First-principles data

When the reaction Mo(CH2CHCH2)Cp(CO)2* + O* → Mo(CH2CCH2)Cp(CO)2* + OH* on Mo(111) is calculated with r2SCAN+rVV10//rev-vdW-DF2 (remark: this method puts whole depositions too far uphill), the ΔrE for separately adsorbed species is -0.83 eV. We ran optB88-vdW//rev-vdW-DF2 on AlCl* → Al* + Cl* on Ru(0001) (remark: this method puts whole depositions too far uphill) and found that its ΔrE for separately adsorbed species is 0.19 eV.